First-principles data

According to harmonic transition-state theory on rev-vdW-DF2, the reaction Rh(C2H4)2(acac)* → Rh(CH3C(O)CHC(CH2)O)(C2H4)2* + H* on Rh(111) precovered with 1.3 acac per nm² (1.57 nm² cell, acac: acetylacetonate) (remark: this method missed its lab check on clean surfaces' barriers; may be too fast, as any rise to the separated fragments isn't counted) has a log10 k_fwd (s⁻¹) at 200 °C of 8.3, a log10 k_fwd (s⁻¹) at 300 °C of 9.1 and a log10 k_fwd (s⁻¹) at 400 °C of 9.7.
At the harmonic transition-state theory on rev-vdW-DF2 level, the reaction MoO2(acac)2* + O* → MoO2(CH3C(O)CHC(CH2)O)(acac)* + OH* on Mo(321) precovered with 7.8 O per nm² (1.67 nm² cell, acac: acetylacetonate) (remark: this method missed its lab check on clean surfaces' barriers; the layer rearranges into a higher form than its reference, and a lower one may exist; no saddle, and the path may rise further; may be too fast, as any rise to the separated fragments isn't counted) shows a log10(kf/s⁻¹) at 200 °C, per site at unit coverages of -2.1, a log10(kf/s⁻¹) at 300 °C, per site at unit coverages of 0.1 and a log10(kf/s⁻¹) at 400 °C, per site at unit coverages of 1.6.